DFT results

Compound  Symmetry  Functional  Remark  Alloy formation enthalpy from the P-43m parent compounds Be3HgTe4 and Mg3HgTe4 [meV/atom]
ordered Mg0.5Hg0.5BeTe2  P-42m  r2SCAN+D3(BJ)  doubtful: the cell and its end members may not have kept one structure  16.68